Crystal & Theory & Shortest C–Mo bond length between adsorbate and surface [Å] & Internal C-C bond length of the adsorbate [Å] \\
\hline
CH3CH2CH2 adsorbed on the Mo (111) facet & rev-vdW-DF2 & 2.24 & 1.53 \\